Simulation summary

Al₃GaInSb₅ (R3m, rhombohedral) by PET-MAD-S 1.6 (machine-learned potential) → lowest optical phonon at the zone centre (negative if imaginary) 30.83 cm⁻¹, mean lattice thermal conductivity at 300 K 17.30 W/(m K), lattice thermal conductivity across the c axis at 300 K 20.29 W/(m K), lattice thermal conductivity along the c axis at 300 K 11.31 W/(m K), mean lattice thermal conductivity at 300 K with a single isotope of each element 17.55 W/(m K)
chalcostibite CuS₂Sb (Pnma, orthorhombic), -0.8% biaxial strain in the (001) plane by HSE06 hybrid DFT → lowest optical phonon at the zone centre (negative if imaginary) 33.62 cm⁻¹
PtRhY (Imma, orthorhombic) by DFT (PBEsol) → lowest optical phonon at the zone centre (negative if imaginary) 46.18 cm⁻¹, electron-phonon coupling constant λ 0.520, electrons' mean free path at 300 K 3.629 nm
CaMg₂Ni₂ (I4/mmm, tetragonal) by DFT (PBEsol) → lowest optical phonon at the zone centre (negative if imaginary) 124.0 cm⁻¹, resistivity from phonons at 300 K (in the basal plane) 14.54 μΩ cm, resistivity from phonons at 300 K (along c) 6.763 μΩ cm, electron-phonon coupling constant λ 0.205, electrons' mean free path at 300 K 13.60 nm
C₄Si₃Ti (P4̄m2, tetragonal) by DFT (PBEsol) → lowest optical phonon at the zone centre (negative if imaginary) 175.3 cm⁻¹
GdO₄Sr (Cm, monoclinic) by r2SCAN meta-GGA (remark: doubtful: the cells may be in different spin or electronic states, so their differences needn't come from the stated change) → lowest optical phonon at the zone centre (negative if imaginary) 99.90 cm⁻¹
Se₂Ti (P4₂/mnm, tetragonal) by HSE06 hybrid DFT → lowest optical phonon at the zone centre (negative if imaginary) -67.19 cm⁻¹
Ru, -2% uniaxial strain along [1-100] by EAM (force field) → lowest optical phonon at the zone centre (negative if imaginary) 141.0 cm⁻¹